CaPu3Br8 in R-3m / r2SCAN+rVV10 / theoretical bandgap in the monolayer limit 0.00 eV / theoretical single-spin-channel gap of an isolated layer 5.66 eV
C12H40As2Mn3N8S8 in P-1 / DFT-HSE06 / theoretical bandgap in the monolayer limit 2.55 eV
FePdCl5 in C2/c / DFT-HSE06 / theoretical bandgap in the monolayer limit 2.59 eV
Tc2O3Cl4 in C2/m / r2SCAN+rVV10 / theoretical bandgap in the monolayer limit 0.00 eV